theta-alumina, Ga_Al–Mg_Al complex, charge 0, spin 1/2, on the Al site with 4 O at a mean 1.77 Å and the Al site with 6 O at a mean 1.93 Å, about C1 symmetry, nucleus: O with 2 Al at 1.82 to 1.97 Å and 1 Mg at 2.13 Å, with the most spin by r²SCAN on HSE06 geometries (remark: HSE06, which gave the structure, may spread the hole too far) → quadrupole coupling eQVzz/h of ¹⁷O -9.30 MHz, net spin on the atom (in its Voronoi cell) 0.583 electrons
monoclinic zirconia [P2_1/c], Ca_Zr–Ta_Zr complex, charge -2, spin 1/2, about C1 symmetry, nucleus: O with 1 Zr at 1.98 Å, 1 Ta at 2.00 Å and 1 Ca at 2.35 Å, 2.0 Å from the atom with the most spin by DD-PBE0 on HSE06 geometries (remark: the sign means little, as η is near 1) → quadrupole coupling eQVzz/h of ¹⁷O -1.69 MHz
monoclinic HfO2 [P21/c], Sn on Hf's site next to interstitial Cu, charge 0, spin 1/2, about C1 symmetry, nucleus: O with 1 Cu at 2.03 Å and 3 Hf at 2.12 to 2.18 Å, 2.58 Å from the atom with the most spin by r²SCAN on HSE06 geometries (remark: this charge is never the stable one) → quadrupole coupling eQVzz/h of ¹⁷O -2.38 MHz, net spin on the atom (in its Voronoi cell) 0.094 electrons
quartz (silica) [P3_221], As_Si–Sn_Si complex, charge 0, spin 1/2, about C1 symmetry, nucleus: O with 1 As at 1.74 Å and 1 Sn at 1.93 Å, 1.74 Å from the atom with the most spin by r²SCAN on HSE06 geometries (remark: this charge is never the stable one) → quadrupole coupling eQVzz/h of ¹⁷O -7.62 MHz, net spin on the atom (in its Voronoi cell) 0.028 electrons
HfZrO4 [Pc], Al on Hf's site next to F on O's site, polar orthorhombic phase, Hf and Zr in alternate (001) planes, charge -1, spin 1/2, on the O site with 2 Hf and 1 Zr at a mean 2.11 Å, about C1 symmetry, nucleus: O with 2 Hf at 2.03 to 2.16 Å and 1 Zr at 2.12 Å, 3.51 Å from the atom with the most spin by r²SCAN on HSE06 geometries → quadrupole coupling eQVzz/h of ¹⁷O 1.57 MHz, net spin on the atom (in its Voronoi cell) 0.050 electrons
zircon-type hafnium silicate, Mn_Hf center, charge +2, spin 5/2, about Cs symmetry, nucleus: O with 1 Si at 1.72 Å and 1 Mn at 2.07 Å, 2.07 Å from the atom with the most spin by r²SCAN on HSE06 geometries (remark: the sign means little, as η is near 1) → quadrupole coupling eQVzz/h of ¹⁷O 3.00 MHz
cubic yttrium oxide [Ia-3], Si_Y center, charge 0, spin 1/2, on the Y site with 6 O at a mean 2.28 Å, about C1 symmetry, nucleus: O with 4 Y at 2.21 to 2.30 Å, 4.17 Å from the atom with the most spin by hybrid DFT (HSE06) (remark: this charge is never the stable one; the sign means little, as η is near 1) → quadrupole coupling eQVzz/h of ¹⁷O 0.80 MHz, field-gradient asymmetry η 0.92
MgO [Fm-3m], N on O's site next to Na on Mg's site, charge +1, spin 1/2, about Cs symmetry, nucleus: O with 1 N at 1.46 Å and 4 Mg at 2.01 to 2.26 Å, 1.46 Å from the atom with the most spin by r²SCAN on HSE06 geometries (remark: this charge is never the stable one) → quadrupole coupling eQVzz/h of ¹⁷O -13.4 MHz, net spin on the atom (in its Voronoi cell) 0.109 electrons